Computed values

formula, symmetry, system, theory, total magnetic moment per atom [μ_B/atom]
AgCd2Fe, "P4/mmm, no. 123", +3% isotropic strain within the (001) plane, r²SCAN-L, 0.7